First-principles data

Within r²SCAN, Ag segregant at the Ti-terminated Cu(111)/TiN(111) coincidence interface (site of lowest segregation energy, one solute atom per 0.66 nm², near-coincidence match of 4:3 surface cells, in-plane rotation 30°, misfit accommodated by straining TiN -2.4% and -2.4%) (remark: an idealized interface, with no sites tried inside the TiN) is found to have a shortest Ag-Cu distance from the solute of 2.55 Å, a Bader charge of the Ag solute of -0.18 e, a Hirshfeld magnetic moment of the Ag solute of 0.00 μB and a Voronoi volume of the Ag solute of 12.4 Å³. Sulfur on the oxygen site paired with interstitial oxygen (S_O–O_i) in monoclinic Ga2O3 (charge 0, on the O site with 3 Ga at 1.84 to 1.94 Å, atom: S with 1 O at 1.55 Å and 3 Ga at 2.25 to 2.30 Å, part of the defect) was studied in r2SCAN ΔSCF (remark: such values missed their lab check, which had only other elements), where its core-level S 2p binding-energy shift (relative to S on O's site at charge 0) equals 2.51 eV, its initial-state part of the S 2p shift (relative to S on O's site at charge 0) equals 2.35 eV and its final-state (screening) part of the S 2p shift (relative to S on O's site at charge 0) equals 0.16 eV. N on Si's site with added H near the interface of HfO2/SiO2 on Si0.75Ge0.25(001) strained to Si (distance into Si0.75Ge0.25 from interface 1: 2.7 Å (upper (001) face of Si0.75Ge0.25, SiO2 overlayer)) was studied in HISS (remark: one site in one model; not checked against measurements), where its passivation reaction energy (negative if exothermic) exchanging atoms with H2 molecules (Fermi level at mid-gap of Si0.75Ge0.25) equals -0.90 eV. An Al atom (in C2H6Al; bonded to 2 C, and to 2 O of the surface) of reacted AlMe3 (split into C2H6Al (on O) and CH3 (on Al)) on non-crystalline Al2O3 carrying 7.2 OH per nm² of surface (surface coverage 0.90 nm⁻²) was studied in HSE06 ΔSCF on r2SCAN+rVV10 geometries (remark: not checked against measurements; one small patch, and a learned potential made the glass; the surface is metastable, as it has a lower form; other products may be lower), where its core-level Al 2p3/2 binding-energy shift (relative to Al bonded to 3 C in gaseous AlMe3) equals -0.99 eV. A Ru atom (bonded to 6 C, and to 3 W of the surface) of intact adsorbed Ru(EtCp)2 on W(110) (clean surface) (surface coverage 0.88 nm⁻²) was studied in r2SCAN ΔSCF on r2SCAN+rVV10 geometries (remark: its lab check passed, but had no case like this; partly dissociated, with a bond stretched by over 18%; its calibration, in a metal, may not carry over; less sure for a transition metal in a compound), where its core-level Ru 3d5/2 binding energy (from the Fermi level, calibrated to one measured line) equals 279.76 eV. Within transition-state theory on ωB97M-V//r2SCAN+rVV10, RuO4 adsorbed on a full inhibitor layer of octylphosphonic acid (bound by OctPO3H2 + OH* → PC8H18O3* + H2O; 0.7 per nm²) on methylated amorphous SiO2 with 2.8 × 10¹⁴ Si-CH3/cm² and 1.4 × 10¹⁴ OH/cm² (SiOCH model) (surface cell area 1.45 nm², p = 10 Pa) (remark: not checked against measurements; one patch of a glass that a learned potential made; the slab may have a lower form; with estimated vibrations) is found to have a log10 of the equilibrium fractional coverage by the intact molecule, ignoring reactions (250 °C) of -7.5. TiN [Fm-3m] (stretched along [100] with all other stress components relaxed to a constant 8 GPa hydrostatic pressure, stress and strain in excess of their hydrostatic values) was studied in r²SCAN (remark: past the first instability in r2SCAN), where its lowest phonon frequency (over a small supercell's wavevectors without the translations, negative if imaginary, at 10% tensile strain) equals -1.86 THz and its lowest phonon frequency (over a small supercell's wavevectors without the translations, negative if imaginary, at 12.5% tensile strain) equals -6.44 THz. An O atom (bonded to 3 Ga; 3.62 Å from the defect) at an O vacancy holding two H (charge +2; as one H on metal and a hydroxyl; the missing O was bonded to 4 Ga; nearest metals Ga at 1.8 Å, Ga at 2.0 Å, Ga at 2.2 Å, Ga at 2.2 Å and Ga at 3.3 Å) in a-In-Ga-O (cation ratio In:Ga = 1:2) was studied in r²SCAN (remark: such values missed their lab check; a learned potential made the glass), where its quadrupole coupling C_Q of ¹⁷O equals 6.08 MHz and its field-gradient asymmetry η equals 0.27. Within ωB97M-V//ωB97X-D3(BJ), the gas-phase electron-impact dissociative ionization e + NbCl5(PH3) → NbCl4(PH3)⁺ + Cl + 2e (remark: not checked against measurements) is found to have a thermochemical threshold energy at 0 K of 10.36 eV. Within r²SCAN, a self-trapped-hole peroxide center with net charge +2 in amorphous Ga-Zn mixed oxide ([Ga]:[Zn] = 2:1) (localized within a few Å of an O site at the valence band maximum, originally coordinated by one Ga (1.86 Å) and two Zn (1.88, 2.00 Å)) (remark: a learned potential made the glass; not checked against measurements, and a related check on crystals missed; one site in one model; includes a lasting rearrangement of the glass; the holes would rather be in the valence band) is found to have a transition level below conduction band (+2/0) of 2.07 eV and a transition level above valence band (+2/0) of -0.41 eV. Within LC-ωPBE-D3(BJ)/SMD//B3LYP-D4, HF-induced Si–Si bond scission in the silicon model cluster SiH2(OH)–SiF3 in the aqueous phase (3 additional explicit water molecules, 1 M etchant, associative mechanism) (remark: this method missed its lab check) is found to have a Gibbs energy barrier at 25 °C (largest rise from the reactants or any minimum reached first, even off the path) of 51.9 kJ/mol and a log10 of the Eyring rate per bond in s⁻¹ (25 °C, 1 mol/L of etchant) of 3.7. The reaction Zr(NMe2)4 → Zr(NMe2)3* + NMe2* (Zr(NMe2)4 = tetrakis(dimethylamido)zirconium) on bare Co(0001) slab (surface cell area 0.84 nm², p = 10 Pa) was studied in transition-state theory on r2SCAN+rVV10 (remark: this method missed its lab check on sticking probabilities; crowded by its periodic images), where its log10 of the prefactor of the reaction from the adsorbed state in s⁻¹ (250 °C) equals 13.1 and its log10 of the rate constant of the reaction from the adsorbed state in s⁻¹ (250 °C) equals 9.3.